Q: What does r2SCAN give for WNi$_3$ in No. 223?
A: The DOS within ~0.2 eV of E$_F$ is 0.234 states/eV per atom.

Task: estimate the r2SCAN result for La$_2$Au$_2$SbP in No. 156.
Answer: DOS within ~0.2 eV of E$_F$ 0.342 states/eV per atom

Task: estimate the HSE06 result for TaW$_2$Si$_6$ in No. 21.
Answer: DOS within ~0.2 eV of E$_F$ 0.197 states/eV per atom

Task: estimate the PBEsol result for HfPtGe$_2$ in No. 129 (in the HfCoGe$_2$ lattice).
Answer: DOS within ~0.2 eV of E$_F$ 0.394 states/eV per atom

Q: What does HSE06 give for Zr3IrCuNiAl3 in P-6?
A: The DOS within ~0.2 eV of E$_F$ is 0.213 states/eV per atom.

Task: estimate the r2SCAN result for SrNiAuGa in No. 160.
Answer: DOS within ~0.2 eV of E$_F$ 0.505 states/eV per atom and average Fermi velocity 6.300 10⁵ m/s

Task: estimate the HSE06 result for Ag$_4$Zn$_2$InGa in No. 65 (+1.5% [001] uniaxial strain).
Answer: DOS within ~0.2 eV of E$_F$ 0.248 states/eV per atom

Task: estimate the HSE06 result for Li$_2$Al in No. 65.
Answer: DOS within ~0.2 eV of E$_F$ 0.229 states/eV per atom

Q: What does optB86b-vdW give for V$_3$C in No. 63?
A: The DOS within ~0.2 eV of E$_F$ is 0.541 states/eV per atom.

Task: estimate the HISS result for YPt$_2$Cu in No. 123 (in the YPt$_2$Pd lattice).
Answer: DOS within ~0.2 eV of E$_F$ 0.162 states/eV per atom and average Fermi velocity 8.658 10⁵ m/s

Q: What does PBEsol give for Ga$_3$InNAs$_3$ in No. 25?
A: The DOS within ~0.2 eV of E$_F$ is 0.055 states/eV per atom, the G$_H$ is 38.82 GPa, the E$_{Hill}$ is 100.0 GPa, the VRH Poisson's ratio is 0.289, the empirical-model Hv is 5.861 GPa and the polycrystalline P-wave velocity is 4.786 km s⁻¹.

Task: estimate the LDA result for WPt$_8$ in No. 139.
Answer: DOS within ~0.2 eV of E$_F$ 0.885 states/eV per atom

Task: estimate the optB88-vdW result for HfTiAl$_2$ in No. 123 (shear strain of +4.5% between the [001] and [110] directions).
Answer: DOS within ~0.2 eV of E$_F$ 0.827 states/eV per atom, average Fermi velocity 4.009 10⁵ m/s, strain energy E$_s$ 11.16 meV per atom and shear stress 4.527 GPa

Q: What does OFR2 give for RhCu$_2$Al$_4$ in No. 65?
A: The DOS within ~0.2 eV of E$_F$ is 0.244 states/eV per atom.

Task: estimate the r2SCAN result for Ca$_6$PtAg in No. 38 (+2.25% [010] uniaxial strain).
Answer: DOS within ~0.2 eV of E$_F$ 0.684 states/eV per atom, strain energy E$_s$ 1.274 meV per atom and uniaxial stress (tension positive) 0.609 GPa

Q: What does PBEsol give for CaLaNiCu in No. 38?
A: The DOS within ~0.2 eV of E$_F$ is 0.750 states/eV per atom, the average Fermi velocity is 3.474 10⁵ m/s, the G$_H$ is 19.82 GPa, the E$_{Hill}$ is 52.58 GPa, the VRH Poisson's ratio is 0.327 and the polycrystalline P-wave velocity is 3.701 km s⁻¹.